First-principles data

gas-phase abstraction Ru(PhEt)(chd) + CH3 → Ru(cyclo[C(CH2CH2)CHCHCHCHCH])(chd) + CH4, PhEt: ethylbenzene, chd: 1,3-cyclohexadiene | transition-state theory with Eckart tunneling on r²SCAN-D4//ωB97X-D3(BJ) (remark: not checked against measurements) | log₁₀[k∞(100 °C)/(cm³ molec⁻¹ s⁻¹)]: -18.0 | log₁₀[k∞(200 °C)/(cm³ molec⁻¹ s⁻¹)]: -17.2 | log₁₀[k∞(300 °C)/(cm³ molec⁻¹ s⁻¹)]: -16.5 | log₁₀[k∞(400 °C)/(cm³ molec⁻¹ s⁻¹)]: -16.0
the gas-phase protolysis TiBr4 + CH3OH → Ti(CH3O)Br3 + HBr | transition-state theory with Eckart tunneling on ωB97M-V//ωB97X-D3(BJ) (remark: this method missed its lab check on rates) | log10 of the per-collision reaction probability at 100 °C in the high-pressure limit: -7.5 | log10 of the per-collision reaction probability at 200 °C in the high-pressure limit: -6.9 | log10 of the per-collision reaction probability at 300 °C in the high-pressure limit: -6.4 | log10 of the per-collision reaction probability at 400 °C in the high-pressure limit: -6.1
gas-phase dissociative ionization e⁻ + MoOCl(OEt) → MoCl(OEt) + O⁺ + 2 e⁻ | B2GP-PLYP-D3(BJ)//ωB97X-D3(BJ) (remark: not checked against measurements) | thermodynamic threshold (T = 0 K): 20.60 eV
β-phase Si3N4(10-10) with 4.5 NH2 and 4.5 NH per square nanometre and HfCl4 adsorbed on it, molecular adsorbate, areal density 0.76 nm⁻² | HSE06-D3//r²SCAN+rVV10 (remark: not checked against measurements) | adsorption energy E_ads (negative = exothermic): -2.34 eV
CHC(C)O/Mo(111) | optB88-vdW//rev-vdW-DF2 (remark: the same calculation in rev-vdW-DF2 missed its lab check) | formation energy (gas-phase references: CH4, H2O, H2): 2.32 eV
SiH4 on hydroxylated wurtzite ZnO(0001) (5.6 bridging OH/nm²), coverage 0.92 per nm², reacted: split into SiH3 (on O) and H (on Zn), 1 Si-H bond opened | ωB97M-V//r²SCAN+rVV10 (remark: not checked against measurements; the slab has an unscreened polarization field; other products may be lower) | adsorption energy with surface reaction, referenced to the gas-phase molecule (exothermic negative): -1.25 eV
am-Ga2O3, Ga atom (bonded to 5 O; 3.86 Å from the defect) at interstitial H (charge -1; as H on metal; nearest metals Ga at 1.5 Å, Ga at 3.0 Å, Ga at 3.1 Å, Ga at 3.1 Å and Ga at 3.2 Å) | r2SCAN meta-GGA (remark: not checked against measurements; a learned potential made the glass; usually not the lowest form at this charge; without the cell's charged background, about 0.2 eV higher per unit of positive charge; with the core hole its sign may differ) | initial-state Ga 1s core-level binding energy shift relative to the Ga average in the defect-free film: -0.41 eV | defect-induced initial-state shift in the Ga 1s binding energy of the same atom: -0.19 eV
Al2O3/SiO2 gate stack on Si(001), O atom (bonded to 1 Si at 1.57 Å and 1 Al at 1.71 Å with an angle of 153°; 0.4 Å into the amorphous Al2O3 from the SiO2/Al2O3 interface nearest the channel's upper face) in a stack | HSE06 ΔSCF (remark: atoms' shifts narrowly missed their lab check; one small model of the interface; includes this model's interface dipole) | O 1s CLS (ref. mean BE inside a-SiO2 on the upper channel surface): -0.45 eV